{"formula": "K2ZnGeTe4", "sg": "I-42m", "case": "(301) surface", "xc": "r2SCAN+rVV10", "surface energy per unit area [J/m^2]": 0.40}
{"formula": "(110) orthorhombic Pd2Mo surface", "sg": "Immm", "xc": "r²SCAN", "surface energy per unit area [J/m^2]": 1.93}
{"formula": "(100) B2 ZnSc surface", "xc": "r2SCAN+rVV10", "surface energy per unit area [J/m^2]": 1.82}
{"formula": "BeHf6N4", "sg": "Cmcm", "case": "(110) surface", "xc": "r²SCAN", "surface energy per unit area [J/m^2]": 2.33}